formula & theory & remark & rate per path of hopping along the step's foot (25 °C) [s⁻¹] & rate per path of hopping along the step's foot (100 °C) [s⁻¹] & rate per path of hopping along the step's foot (250 °C) [s⁻¹] & rate per path of hopping along the step's foot (400 °C) [s⁻¹] \\
\hline
single Ir adatom at an A-type step on Ir(111) with Cu in every other edge site & transition-state theory on PBEsol with r2SCAN+rVV10's prefactor & the same calculation in r2SCAN+rVV10 missed its lab check on barriers; the added element's arrangement is assumed & 1e-12 & 8.8e-08 & 0.038 & 51 \\
single Cu adatom at an A-type step on Cu(111) with In in every other edge site & transition-state theory on PBEsol with r2SCAN+rVV10's prefactor & the same calculation in r2SCAN+rVV10 missed its lab check on barriers; the adatom is metastable, as it's lower once it enters or rearranges the surface; the added element's arrangement is assumed & 1.1e+07 & 1.4e+08 & 2.5e+09 & 1.2e+10 \\
single Ir adatom at an A step (with a square microfacet) of Rh(111) & transition-state theory on PBEsol & the same calculation in r2SCAN+rVV10 missed its lab check on barriers; the adatom is metastable, as it's lower once it enters or rearranges the surface & 0.00028 & 0.48 & 2300 & 260000 \\
a single Cu adatom at a B step (with a triangular microfacet) of fcc Co(111) & transition-state theory on r2SCAN+rVV10 with RPBE's prefactor & this method missed its lab check on barriers & 7.1e+07 & 5.4e+08 & 5.5e+09 & 2e+10 \\
a single Mo adatom at a close-packed step, with Bi in every second site of its edge, of Mo(110) & transition-state theory on RPBE with r2SCAN+rVV10's prefactor & the same calculation in r2SCAN+rVV10 missed its lab check on barriers; the adatom is metastable, as it's lower once it enters or rearranges the surface; the added element's arrangement is assumed & 1.2 & 330 & 210000 & 7.3e+06 \\
single Ru adatom at a B-type step on Ru(0001) & transition-state theory on r2SCAN+rVV10 with PBEsol's prefactor & this method missed its lab check on barriers; the program warned about an electronic state; functionals disagree on its spin; the slab's magnetism may be an artefact & 12 & 2000 & 670000 & 1.7e+07 \\
Al monomer at an A step, the kind with square microfacets, on Al(111) & transition-state theory on r2SCAN+rVV10 & this method missed its lab check on barriers & 630000 & 1.6e+07 & 6.2e+08 & 4.8e+09 \\
single ruthenium adatom at a close-packed step of W(110) & transition-state theory on PBEsol with r2SCAN+rVV10's prefactor & the same calculation in r2SCAN+rVV10 missed its lab check on barriers & 3.5 & 880 & 480000 & 1.6e+07 \\